Computed values

When Au_Si–Te_Si in Si-I (spin magnetic moments of 1 and 0 μB in charge states 0 and -1, respectively) is calculated with DD-r2SCAN (remark: such values missed their lab check), the reorganisation energy λ for q = 0, starting at the q = -1 equilibrium geometry is 0.14 eV, the mean number of phonons emitted (Huang–Rhys factor) on relaxing in charge state 0 from the charge -1 geometry is 9.3, the effective phonon energy ħΩ in charge state 0, along the 0/-1 configuration coordinate is 16 meV, the reorganisation energy λ for q = -1, starting at the q = 0 equilibrium geometry is 0.13 eV, the mean number of phonons emitted (Huang–Rhys factor) on relaxing in charge state -1 from the charge 0 geometry is 8.9 and the effective phonon energy ħΩ in charge state -1, along the 0/-1 configuration coordinate is 15 meV. When a V_Ga center in β-Ga₂O₃ (Ga site with O coordination number 4 and average bond distance 1.84 Å, supercell moment 1 μB for charge -2, 0 μB for charge -3, metastable atomic arrangement for charge -2) is calculated with DD-r2SCAN (remark: one charge is never the lowest (negative U); such values missed their lab check), the reorganisation energy λ for q = -2, starting at the q = -3 equilibrium geometry is 1.24 eV, the mean number of phonons emitted (Huang–Rhys factor) on relaxing in charge state -2 from the charge -3 geometry is 35, the effective phonon energy ħΩ in charge state -2, along the -2/-3 configuration coordinate is 30 meV, the reorganisation energy λ for q = -3, starting at the q = -2 equilibrium geometry is 1.52 eV, the mean number of phonons emitted (Huang–Rhys factor) on relaxing in charge state -3 from the charge -2 geometry is 38 and the effective phonon energy ħΩ in charge state -3, along the -2/-3 configuration coordinate is 36 meV. We ran HSE06 on a C_O center in monoclinic HfO₂ (P2₁/c) (O site with Hf coordination number 4 and average bond distance 2.20 Å, supercell moment 1 μB for charge +1, 0 μB for charge 0, metastable atomic arrangement for charge +1) (remark: one charge is never the lowest (negative U); such values missed their lab check) and found that its reorganisation energy λ for q = +1, starting at the q = 0 equilibrium geometry is 1.21 eV, its mean number of phonons emitted (Huang–Rhys factor) on relaxing in charge state +1 from the charge 0 geometry is 34, its effective phonon energy ħΩ in charge state +1, along the +1/0 configuration coordinate is 31 meV, its reorganisation energy λ for q = 0, starting at the q = +1 equilibrium geometry is 1.19 eV, its mean number of phonons emitted (Huang–Rhys factor) on relaxing in charge state 0 from the charge +1 geometry is 34 and its effective phonon energy ħΩ in charge state 0, along the +1/0 configuration coordinate is 30 meV. When a P_Si center in β-Si₃N₄ (spin magnetic moments of 0 and 1 μB in charge states +1 and 0, respectively) is calculated with HISS (remark: one charge is never the lowest (negative U); from an extrapolated curve; such values missed their lab check), the reorganisation energy λ for q = 0, starting at the q = +1 equilibrium geometry is 1.40 eV and the mean number of phonons emitted (Huang–Rhys factor) on relaxing in charge state 0 from the charge +1 geometry is 22. When Ga on Zn's site next to a vacancy of O in InGaZnO4 (P2/m) (with its cations ordered, on the O site with 3 In + 1 Zn neighbours at a mean 2.12 Å, net spin 0 μB at charge +3 and 1 μB at charge +2) is calculated with r²SCAN (remark: one charge is never the lowest (negative U); the pair isn't bound at some charges; such values missed their lab check), the reorganisation energy λ for q = +3, starting at the q = +2 equilibrium geometry is 0.84 eV, the mean number of phonons emitted (Huang–Rhys factor) on relaxing in charge state +3 from the charge +2 geometry is 32, the effective phonon energy ħΩ in charge state +3, along the +3/+2 configuration coordinate is 20 meV, the effective phonon energy ħΩ in charge state +2, along the +3/+2 configuration coordinate is 18 meV and the spectral width of the emission at T = 0 K (h⁺ capture, initial q = +2) is 0.42 eV. When a Fe_Al center in corundum (Al₂O₃) (spin magnetic moments of 5 and 4 μB in charge states 0 and -1, respectively) is calculated with DD-r2SCAN (remark: such values missed their lab check), the reorganisation energy λ for q = 0, starting at the q = -1 equilibrium geometry is 1.21 eV, the mean number of phonons emitted (Huang–Rhys factor) on relaxing in charge state 0 from the charge -1 geometry is 14, the effective phonon energy ħΩ in charge state 0, along the 0/-1 configuration coordinate is 76 meV, the reorganisation energy λ for q = -1, starting at the q = 0 equilibrium geometry is 1.21 eV, the mean number of phonons emitted (Huang–Rhys factor) on relaxing in charge state -1 from the charge 0 geometry is 15 and the effective phonon energy ħΩ in charge state -1, along the 0/-1 configuration coordinate is 74 meV. We ran r²SCAN on As_Si–V_O in α-quartz SiO₂ (N↑ − N↓ equivalent to 1 μB at q = +2 and 0 μB at q = +1, higher-lying local minimum at q = +2) (remark: one charge would lose its carrier to a band; from an extrapolated curve; such values missed their lab check) and found that its reorganisation energy λ for q = +2, starting at the q = +1 equilibrium geometry is 1.10 eV and its mean number of phonons emitted (Huang–Rhys factor) on relaxing in charge state +2 from the charge +1 geometry is 35. When a Niᵢ center in 4H-SiC (N↑ − N↓ equivalent to 2 μB at q = +2 and 1 μB at q = +1, higher-lying local minimum at q = +1) is calculated with r²SCAN (remark: such values missed their lab check), the reorganisation energy λ for q = +2, starting at the q = +1 equilibrium geometry is 0.57 eV, the mean number of phonons emitted (Huang–Rhys factor) on relaxing in charge state +2 from the charge +1 geometry is 19, the effective phonon energy ħΩ in charge state +2, along the +2/+1 configuration coordinate is 27 meV, the reorganisation energy λ for q = +1, starting at the q = +2 equilibrium geometry is 0.48 eV, the mean number of phonons emitted (Huang–Rhys factor) on relaxing in charge state +1 from the charge +2 geometry is 21 and the effective phonon energy ħΩ in charge state +1, along the +2/+1 configuration coordinate is 20 meV.